Computed values

NaRuF6 [#148]
functional: LDA
remark: doubtful
harmonic mean of the directional hole effective masses: 5.517 m₀

Al2Se2Te [#109]
functional: mBJ
harmonic mean of the directional hole effective masses: 1.862 m₀

CsKS [#166]
functional: PBEsol
remark: doubtful
harmonic mean of the directional hole effective masses: 3.005 m₀

Ca2ZnO3 [Immm]
functional: BEEF-vdW
harmonic mean of the directional hole effective masses: 2.118 m₀
G_VRH: 46.00 GPa
Young's modulus (Voigt–Reuss–Hill average): 119.3 GPa
Poisson's ratio (Hill): 0.296
aggregate compressional wave velocity VP: 6.341 km s⁻¹

La4S2TeSeH4 [C2/m]
functional: r2SCAN
harmonic mean of the directional hole effective masses: 0.758 m₀
Γ-point frequency of the computational cell's topmost phonon branch: 1061 cm⁻¹
enthalpy of mixing ΔH_mix from the P-3m1 end members La2STeH2 and La2SSeH2: 11.12 meV/atom

Cd4S2SeTe [Amm2]
functional: r2SCAN
harmonic mean of the directional hole effective masses: 0.290 m₀

Ca3Mg3N4 [C2]
functional: r²SCAN+D4
remark: doubtful
harmonic mean of the directional hole effective masses: 0.872 m₀

ZnCdSi2P3As [P1]
functional: r2SCAN
harmonic mean of the directional hole effective masses: 0.296 m₀
Γ-point frequency of the computational cell's topmost phonon branch: 480.3 cm⁻¹
enthalpy of mixing ΔH_mix from the C2 end members Zn2Si2P3As and Cd2Si2P3As: 13.15 meV/atom

ordered In0.2Ga0.4Al0.4As [#119]
functional: r2SCAN
harmonic mean of the directional hole effective masses: 0.178 m₀
G_VRH: 41.11 GPa
Young's modulus (Voigt–Reuss–Hill average): 103.3 GPa
single-crystal elastic constant C11: 134.4 GPa
single-crystal elastic constant C12: 25.77 GPa

Bi2InTe4Cl [#12]
functional: MS-PBEl
remark: doubtful
harmonic mean of the directional hole effective masses: 0.270 m₀

FrRbCuAgTe2 [C2/m]
functional: r2SCAN
harmonic mean of the directional hole effective masses: 0.194 m₀
Γ-point frequency of the computational cell's topmost phonon branch: 156.7 cm⁻¹
enthalpy of mixing ΔH_mix from the P-3m1 end members FrRbAg2Te2 and FrRbCu2Te2: 6.621 meV/atom

Cd6PbTe7 [#160]
functional: r2SCAN
harmonic mean of the directional hole effective masses: 0.367 m₀